α-cristobalite SiO2(101) with 4.9 single silanols per nm², etch step (*CH2)2(*O)SiF + HCl(g) → (*CH2)2SiClF + *OH (HCl breaking the Si-O back bond; CH2 in place of two of the site's O neighbours), 1.63 nm² cell | r2SCAN+rVV10 (remark: charges from the smooth valence density) | q_Bader summed over the atoms from the gas (adsorbed product state) -0.08 e